formula; space group; case; functional; remark; result
the reaction cyclo[C(C(CH3)2)CHCHC(CH3)CHCH]* → cyclo[C(C(CH2)(CH3))CHCHC(CH3)CHCH]* + H* on Ru(10-11); -; -; rev-vdW-DF2; this method missed its lab check; transition-state energy relative to the adsorbed reactant 0.25 eV
gas-phase dissociative electron attachment e⁻ + MoCpCl(CO)3 → MoCp(CO)3 + Cl⁻; -; -; ωB97M-V//ωB97X-D3(BJ); not checked against measurements; 0 K thermochemical threshold energy -0.40 eV
gaseous methanol (MeOH); -; O atom (bonded to H and C), isolated molecule; PBEsol ΔSCF on r2SCAN+rVV10 geometries; -; "O 1s photoelectron peak position on a vacuum-referenced binding-energy scale calibrated with one experimental line 539.18 eV; E_B(O 1s) − E_B(O 1s of O bonded to 2 H in gas-phase H2O) -0.72 eV"
amorphous Ga-Zn oxide (Ga:Zn = 2:1); -; "O atom (bonded to 3 Ga; 3.96 Å from the defect) at an O vacancy holding one H (charge -1; as H on metal; the missing O was bonded to 3 Ga; nearest metals Ga at 1.9 Å, Ga at 1.9 Å, Ga at 2.3 Å, Zn at 3.2 Å and Ga at 3.3 Å)"; LAK on r2SCAN geometries; "such values missed their lab check; a learned potential made the glass; metals trap two of the electrons, and in HSE06 such forms are almost never as stable as charge +1"; ¹⁷O quadrupolar coupling constant C_Q 5.40 MHz
zinc-blende GaAs; F-43m; P on Ga's site, charge +1, spin 1/2, about C3v symmetry, nucleus: As with 4 Ga at 2.45 to 2.47 Å, 4.0 Å from the atom with the most spin, mean of 3 alike; HSE06; -; "⁷⁵As nuclear quadrupole coupling constant 13.6 MHz; electric field gradient asymmetry parameter 0.49; net spin within the atom's Voronoi cell 0.008 electrons; N_s↑ − N_s↓ in the atom's PAW sphere 0.001 electrons; local p-channel spin population (PAW-sphere projection) 0.003 electrons"
an extra K atom in amorphous Zn2SiO4; -; charge +1, mean over cells; r2SCAN; a learned potential made the glass; "atoms-in-molecules charge of K at the migration TS 0.83 e; net spin moment at the transition state of migration 0 μ_B; NN distance of K (migration transition state, TS) 2.44 Å; strain energy of the glass at the transition state of migration 2.93 eV"
GeAsSe; No. 52; F dopant on a Se site (F_{Se}); r2SCAN+rVV10 with HSE06 band edges; "a charge may not be stable; this method missed its lab check"; "donor level (+/0) above E_v 1.17 eV; donor ionization energy (+/0) 1.10 eV; acceptor ionization energy (0/−) 1.21 eV; acceptor level (0/−) below E_c 1.06 eV"
C; No. 227; B substitutional (B_{C}), uncharged, spin moment 1 μ_B per defect, 1e20 defects per cm³; PBEsol (partly with r2SCAN force constants) + T-matrix and Boltzmann transport; "the same calculation in r2SCAN missed its lab check; leaves out scattering by the defect's spin or reorientation; the change in the bonds probably reaches beyond the atoms calculated; rough, as its electronic state depends on the k-points; the force constants are rough; sensitive to a small gap between the defect's levels"; "lattice thermal conductivity at 300 K with defect scattering from the mass difference only 2280 W m⁻¹ K⁻¹; κ_lat at 300 K with the defect modeled as a pure force-constant perturbation 1230 W m⁻¹ K⁻¹"